Calculated properties

According to r2SCAN meta-GGA, YIrBi [P-62m] has a states at the Fermi level per eV per atom of its element (Y 4d) of 0.37, a states at the Fermi level per eV per atom of its element (Ir 5d) of 0.63, a states at the Fermi level per eV per atom of its element (Bi 6s) of 0.090 and a states at the Fermi level per eV per atom of its element (Bi 6p) of 0.27.